crystal; case; theory; remark; average phonon-defect scattering rate at 2 THz [ns⁻¹]; average phonon-defect scattering rate at 3 THz [ns⁻¹]; average phonon-defect scattering rate at 4 THz [ns⁻¹]; average phonon-defect scattering rate at 6 THz [ns⁻¹]; average phonon-defect scattering rate at 8 THz [ns⁻¹]; average phonon-defect scattering rate at 12 THz [ns⁻¹]
3C-silicon carbide; substitutional Gd impurity at the Si site, N_defect = 1e20 cm^-3, charge state -1, free-carrier scattering omitted; PBEsol (partly with r²SCAN force constants) + T-matrix and Boltzmann transport; "the same calculation in r2SCAN missed its lab check on dopants that give free carriers; the defect's scattering is probably a little low; from a small supercell, whose images affect the defect strongly"; 6.4; 770; 150; 72; 100; 78